First-principles data

| Compound | Space group | Theory | Result | experimental value |
|---|---|---|---|---|
| B2CrO6Sc | R-3 | r²SCAN+U | calculated direct band gap 3.26 eV | - |
| BeTe2Zn | I-42d | r²SCANh | calculated direct band gap 2.96 eV; calculated E_gap with SO coupling 2.58 eV; density 5.39 g/cm^3; decomposition energy ΔE_d (compound minus competing phases) 8 meV per atom | - |
| NbTe4Br | C2/c | HSE06 | calculated direct band gap 0.85 eV | - |
| P3RbZn4 | R-3m | HSE06 | calculated direct band gap 1.26 eV; density 4.35 g/cm^3; decomposition energy ΔE_d (compound minus competing phases) 8 meV per atom | - |
| CaGeSr | Pnma | HSE06 | calculated direct band gap 0.88 eV | - |
| S4SnSr2 | Ama2 | HSE06 | calculated direct band gap 3.65 eV; calculated E_gap with SO coupling 3.61 eV; density 3.65 g/cm^3; decomposition energy ΔE_d (compound minus competing phases) 30 meV per atom | S4SnSr2 (orthorhombic): density = 3.76 g/cm³ (calculated from X-ray cell) |
| weberite-type Gd3NbO7 | Cmcm | HSE06 | calculated direct band gap 4.55 eV | - |
| CuGaTe4Zn2 | I-42m | HSE06 | calculated direct band gap 1.68 eV; calculated E_gap with SO coupling 1.42 eV; density 5.67 g/cm^3; decomposition energy ΔE_d (compound minus competing phases) 3 meV per atom | - |